DFT results

Calculations on orthorhombic Fe4Co4PtNi [Amm2] (-4.5% uniaxial strain along [001]) with mBEEF yield a DOS near E_F (about ±0.2 eV) of 0.667 states/eV per atom, a spin polarisation in the vicinity of the Fermi level of -64.59 % and a largest local spin magnetic moment μ_spin of 2.944 μB.
With PBEsol, we obtain for trigonal Mo3Co4Sn2 [P-3m1] (+1.12% shear strain between [1-100] and [0001]) a DOS near E_F (about ±0.2 eV) of 1.094 states/eV per atom, a spin polarisation in the vicinity of the Fermi level of -28.26 %, a largest local spin magnetic moment μ_spin of 1.328 μB, an elastic strain energy of 0.140 meV/atom and a τ of 0.281 GPa.
With PBEsol, we obtain for hexagonal Na4SrCS [P-6m2] a DOS near E_F (about ±0.2 eV) of 0.234 states/eV per atom.
With r2SCAN, we obtain for trigonal AgCu8 [P-31m] (+1% uniaxial strain along [1-100]) (remark: doubtful: the k-mesh, or the interpolation on it, may be too coarse) a DOS near E_F (about ±0.2 eV) of 0.253 states/eV per atom.
Calculations on monoclinic Nb2Mo5 [C2/m] with LDA yield a DOS near E_F (about ±0.2 eV) of 0.530 states/eV per atom.
With HSE06+D3(BJ), we obtain for trigonal Sn3S4Te2 [P3m1] (+1% biaxial strain in the (0001) plane) a DOS near E_F (about ±0.2 eV) of 0.118 states/eV per atom.
Calculations on MnB [Cmcm] (+3% biaxial strain in the (001) plane, other dimensions held) with r2SCAN yield a DOS near E_F (about ±0.2 eV) of 0.421 states/eV per atom, an average electron speed at the Fermi level of 3.685 10⁵ m/s, a spin polarisation in the vicinity of the Fermi level of 0.15 % and a largest local spin magnetic moment μ_spin of 2.541 μB.
Calculations on OsSe4 [C2/m] with SCAN yield a DOS near E_F (about ±0.2 eV) of 0.262 states/eV per atom.
With OFR2, we obtain for hexagonal Sc2SnO [P6_3/mmc] a DOS near E_F (about ±0.2 eV) of 0.460 states/eV per atom.
Calculations on orthorhombic Ni3Cu2Zn3 [Immm] (-3% biaxial strain in the (001) plane) with PBEsol yield a DOS near E_F (about ±0.2 eV) of 0.342 states/eV per atom, an elastic strain energy of 25.46 meV/atom and a mean in-plane stress (negative in compression) of -12.41 GPa.
Calculations on tetragonal Hf3B2 [P4/mbm] with optB88-vdW yield a DOS near E_F (about ±0.2 eV) of 0.946 states/eV per atom.
With SG4, we obtain for orthorhombic TiVNi8 [Pmmm] a DOS near E_F (about ±0.2 eV) of 1.402 states/eV per atom.
With LAK, we obtain for rhombohedral NbPd2Au [R-3m] (on the lattice of VPd2Au) a DOS near E_F (about ±0.2 eV) of 0.634 states/eV per atom and an average electron speed at the Fermi level of 5.997 10⁵ m/s.
With r2SCAN, we obtain for hexagonal MgSiB4 [P6/mmm] a DOS near E_F (about ±0.2 eV) of 0.143 states/eV per atom.
With BLYP, we obtain for Ga4BN4Sb [R3m] a DOS near E_F (about ±0.2 eV) of 0.084 states/eV per atom.
Calculations on hexagonal CoSi2 [P6/mmm] with LDA yield a DOS near E_F (about ±0.2 eV) of 0.960 states/eV per atom and an average electron speed at the Fermi level of 3.683 10⁵ m/s.